At the hybrid DFT (HSE06) level, the Cl-N pair (Cl_C–N_C) in 4H-carborundum [P6_3mc] (4H polytype, charge +1, spin 1/2, on the hexagonal site of C and the hexagonal site of C, about C1 symmetry, nucleus: Si with 3 C at 1.83 Å, 1 Cl at 2.43 Å and 2 Si at 2.64 Å, with the most spin) shows a site spin magnetisation (Voronoi-cell integration) of 0.309 electrons, an integrated s spin density inside the atomic PAW sphere of 0.013 electrons, an atomic p spin population ρp (PAW sphere) of 0.129 electrons and an integrated d spin density inside the atomic PAW sphere of 0.015 electrons.
According to r2SCAN on HSE06 geometries, the S-S pair (S_Si–S_Si) in elemental silicon (Si) (charge +1, spin 1/2, about D3d symmetry, nucleus: Si with 4 Si at 2.35 to 2.37 Å, 2.36 Å from the atom with the most spin, mean of 12 alike) (remark: probably depends on the cell's size; sensitive to the k-mesh) has a site spin magnetisation (Voronoi-cell integration) of 0.009 electrons.
According to DD-PBE0 on HSE06 geometries, Tc substituting for Hf in baddeleyite-type hafnium(IV) oxide (charge +2, spin 1/2, about C1 symmetry, nucleus: Hf with 7 O at 2.02 to 2.27 Å, 3.32 Å from the atom with the most spin) has a site spin magnetisation (Voronoi-cell integration) of 0.001 electrons.
At the r2SCAN on HSE06 geometries level, the La-vacancy pair (La_Zr–V_O) in monoclinic zirconium(IV) oxide [P2_1/c] (charge +2, spin 1/2, on the O site with 3 Zr at a mean 2.09 Å, about C1 symmetry, nucleus: La with 7 O at 2.24 to 3.00 Å, part of the defect, 3.29 Å from the atom with the most spin) shows a site spin magnetisation (Voronoi-cell integration) of -0.004 electrons.